DFT results

PBEsol+D3(BJ) run on La2PbI2 in P-3m1, trigonal, neutral lead vacancy (V_Pb), vs. pure elements, 35 atoms/cell (remark: doubtful: it includes the strain energy of another functional's geometry) finished: defect formation energy = 2.80 eV
r2SCAN-L run on Nb12Pd3In in Pmmm, neutral Nb vacancy (site 1 of 5), 32-atom cell, from the pure elements (remark: doubtful: it includes the strain energy of another functional's geometry) finished: defect formation energy = 2.34 eV